DFT results

| Formula | Symmetry | Case | Theory | Remark | CBM depth below vacuum [eV] |
|---|---|---|---|---|---|
| Sb3AsS6 | - | Se substituting for S (site 4 of 6) in a sheet, 1 in 18 | DFT (LDA) | doubtful | 4.65 |
| ordered In0.2Ga0.8As0.8Sb0.2(010) | Cm | film thickness 6.2 Å | DFT-PBEsol | - | 4.74 |
| Ga3TeSeS | Cm | sheet, 1 layer | HSE06+D3 | doubtful | 3.38 |
| O4TaY(100) | Pmn21 | film thickness 5.3 Å | DFT-PBEsol | - | 2.92 |